Within rev-vdW-DF2, the band of the O-H stretch of OH bonded to Si (one mode per cell) at the reacting site before the step O-MoOCl3* + H → O-MoOCl2* + HCl (earlier: MoOCl4 binds at O-H and loses Cl as HCl) on hydroxylated (101) face of α-cristobalite SiO₂ with 4.9 OH nm⁻² present as single silanols (in-plane cell area of 1.6 nm²) (remark: not checked against measurements) is found to have an infrared intensity (per cell, field normal to the surface) of 9.2 km/mol.
The band of the bend of CH bonded to two C and Hf (mixed with the C-C stretch of CH bonded to two C and Hf; the highest in wavenumber of 6 such; 2 modes per cell) at the reacting site after the step Si-H* + HfCp(NMe2)3 → Si-Hf(C5H5)(NMe2)2* + HNMe2 on Si(100)-(2×1), with one H on each dimer atom (1.2 nm² cell) was studied in rev-vdW-DF2 (remark: not checked against measurements; the product may have lower forms), where its infrared intensity (per cell, field normal to the surface) equals 5.0 km/mol.
Within r²SCAN+rVV10, the band of the Mo-O stretch of O bonded to Ga and Mo (the lower in wavenumber of 2 such; one mode per cell) at the reacting site after the step O-MoO2Cl* + H2O → O-MoO2(OH)* + HCl (earlier: MoO2Cl2 binds at O-H and loses Cl as HCl) on amorphous InGaZnO₄ with 6.9 OH/nm² (in-plane cell area of 1.2 nm²) (remark: not checked against measurements; one small patch, and a learned potential made the glass; the product may have lower forms) is found to have an infrared intensity (per cell, field normal to the surface) of 0.0 km/mol.
The band of the bend of CH bonded to two C (mixed with the skeletal bend at C bonded to two C and Si; the 8th highest in wavenumber of 9 such; one mode per cell) at the reacting site after the step O-H* + SiPh(OMe)3 → O-SiPh(OMe)2* + MeOH on hydroxylated α-Al2O3(0001), with 15.3 bridging OH per nm² (1.4 nm² cell) was studied in GGA-PBEsol (remark: not checked against measurements; the product may have lower forms; rough, from few k-points), where its infrared intensity (per cell, summed over both in-plane directions) equals 9.7 km/mol.
Within rev-vdW-DF2, the band of the rock of NH2 bonded to Si (mixed with the antisymmetric Si-N stretch of NH bonded to two Si; 2 modes per cell) at the reacting site before the step N-H* + SiH3(NiPr2) → N-SiH3* + HNiPr2 on (0001) surface of β-Si₃N₄ bearing 6.0 NH₂ and 6.0 NH per square nanometer (in-plane cell area of 1.5 nm²) (remark: not checked against measurements; less sure, as it couples to atoms that were held) is found to have an infrared intensity (per cell, field normal to the surface) of 4.0 km/mol.
Within r²SCAN+rVV10, the band of the less bonded S-H stretch of hydrogen-bonded SH2 bonded to Zn (one mode per cell) on one-third dissociated H₂S monolayer on zinc-blende ZnS(110) (one molecule per surface Zn, fragments SH and H) (in-plane cell area of 1.2 nm²) (remark: not checked against measurements) is found to have an infrared intensity (per cell, field normal to the surface) of 0.7 km/mol.
The band of the symmetric C-H stretch of CH3 bonded to Si (3 modes per cell) at the reacting site before the step SiMe3* → SiMe2* + Me* (earlier: SiMe3(NMe2) dissociates at its bond to NMe2) on bare Ir(111) (1.0 nm² cell) was studied in r²SCAN+rVV10 (remark: not checked against measurements), where its infrared intensity (per cell, field normal to the surface) equals 7.4 km/mol.
Within r²SCAN+rVV10, the band of the bend of OH bonded to two Hf (the highest in wavenumber of 4 such; one mode per cell) at the reacting site after the step O-H* + O-Hf(OH)3* → (O)2Hf(OH)2* + H2O (earlier: HfCl4 binds at O-H and loses Cl as HCl, then H2O replaces the grafted group's Cl with OH, releasing HCl (three times)) on hydroxylated (1̄11) surface of monoclinic HfO₂ with 2.3 terminal OH/nm² and 2.3 bridging OH/nm² (in-plane cell area of 1.3 nm²) (remark: not checked against measurements; the product may have lower forms) is found to have an infrared intensity (per cell, field normal to the surface) of 1.3 km/mol.
The band of the umbrella of CH3 bonded to C (mixed with the antisymmetric deformation of CH3 bonded to C; the lower in wavenumber of 2 such; 2 modes per cell) at the reacting site after the step ZnEt2 → ZnEt* + Et* on bare Mo(110) (1.1 nm² cell) was studied in GGA-PBEsol (remark: not checked against measurements; the product may have lower forms), where its infrared intensity (per cell, field normal to the surface) equals 6.1 km/mol.